DFT results

Calculations on MnPdCuGa (F-43m) with DFT-r2SCAN yield a unscreened plasma energy of free electrons of 7.16 eV, a lowest plasmon of 13.98 eV, a plasmonic quality −ε1/ε2 at 633 nm of 1.1, a sunlight absorbed by an opaque piece of 33 %, a daylight through a 10 nm film of 50 % and a mean interband ε2 from 800 to 2500 nm of 14.